First-principles data

When bis(cyclopentadienyl)ruthenium adsorbed on a full inhibitor layer of butylphosphonic acid (bound by BuPO3H2 + OH* → PC4H10O3* + H2O; 3.4 per nm²) on amorphous SiO2 surface bearing 4.1 OH groups per nm² (1.45 nm² cell) is calculated with ωB97M-V//r²SCAN+rVV10 (remark: not checked against measurements; one patch of a glass that a learned potential made; the slab has a lower form), the molecular adsorption energy, E(surface + molecule) − E(surface) − E(molecule) is -0.92 eV. When the reaction Al(CH2CHCH2)I2* → AlI2* + CH2CHCH2* on Al/Co-terminated CoAl(110) is calculated with optB88-vdW//rev-vdW-DF2 (remark: the same calculation in rev-vdW-DF2 missed its lab check; only an estimate, as no saddle converged), the transition-state energy referenced to the vapor-phase reactant is -2.69 eV. When an In atom (neighbours O at 2.08, 2.11, 2.21 and 2.39 Å; H at 1.80 Å; nearest metal Ga at 3.29 Å; 1.8 Å from the defect) at interstitial H (charge -1; as H on metal; nearest metals In at 1.8 Å, In at 2.7 Å, In at 2.7 Å, In at 3.1 Å and In at 3.1 Å) in a-In–Ga–Zn–O with cation ratio In:Ga:Zn = 10:1:1 is calculated with LAK on r²SCAN geometries (remark: such values missed their lab check, which had only other elements; a learned potential made the glass; usually not the lowest form at this charge), the nuclear quadrupole interaction constant C_Q(¹¹⁵In) is -274 MHz and the EFG tensor asymmetry is 0.62. We ran r²SCAN on r²SCAN+rVV10 geometries on a surface Ti atom (bonded to 8 Si, and to C of the adsorbate; 0.1 Å above the adsorbate-free surface's top heavy atom) beside intact adsorbed MgCp2 on bare C54-TiSi2(001) (coverage 0.64 per nm²) (remark: the thin slab distorts; the surface is metastable, as it has a lower form; partly dissociated, with a bond stretched by over 18%) and found that its Bader charge on Ti in the ground state is 1.32 e and its final-state partial charge on Ti from Bader analysis, including the charge of the core hole is 0.92 e.